Task: estimate the r2SCAN with HSE06's shift result for amorphous Ti70Nb30 oxide (remark: a learned potential made the glass).
Answer: theoretical Tauc gap 4.13 eV and refractive index at 633 nm 2.312

Task: estimate the r2SCAN meta-GGA result for amorphous TiCa (atomic ratio Ti:Ca = 64:36) (remark: a learned potential made the glass).
Answer: density 2.873 g/cm³, mean coordination 11.9, mean bond length 3.261 Å and formation energy 0.268 eV/atom